First-principles data

When wurtzite GaN with Zn on 8.33% of the cation sites and Zr on 8.33% of the cation sites ((0001) film at 0% biaxial strain, one quasi-random Ga40Zn4Zr4N48 cell, uniform polarization reversal through the layered hexagonal structure) is calculated with HSE06 on r²SCAN+rVV10 geometries (remark: not checked against measurements), the switching barrier is 447.8 meV per formula unit.
We ran HSE06+D3(BJ) on interstitial H near the interface of amorphous Al2O3 on monolayer MoS2 (0.4 Å into the monolayer MoS2 from interface 2, bonded to 1 O at charge +1, bonded to 1 Al at charge -1) (remark: one site in one model; this method missed its lab check) and found that its isotropic Mo-95 hyperfine coupling of the atom with the most spin (charge state 0) is 39.3 MHz.
When a Hf atom (bonded to 6 O at 1.92 to 2.23 Å; 3.0 Å from the defect's centre; 5.9 Å into the amorphous HfO2 from the other interface) at interstitial H (charge +1; 4.7 Å into the amorphous HfO2 from the interface) in a stack of a-HfO$_2$-coated a-Al$_2$O$_3$ is calculated with HSE06 ΔSCF (remark: atoms' shifts narrowly missed their lab check; one small model of the interface; the frozen core made Hf's shifts 21% too large in test molecules), the core-level Hf 4f binding-energy shift (relative to the same atom without the defect) is 0.16 eV.
When an O atom (bonded to 2 In and 2 Zn; 3.60 Å from the defect) at interstitial H (charge +1; as a hydroxyl; nearest metals Zn at 2.4 Å, Ga at 2.4 Å, In at 2.4 Å, Zn at 2.6 Å and In at 2.7 Å) in amorphous indium gallium zinc oxide with an atomic ratio of In:Ga:Zn = 2:1:3 is calculated with LAK on r²SCAN geometries (remark: such values missed their lab check; a learned potential made the glass; includes a lasting rearrangement of the glass; the sign means little, as η is near 1), the quadrupole coupling C_Q of ¹⁷O is -1.63 MHz.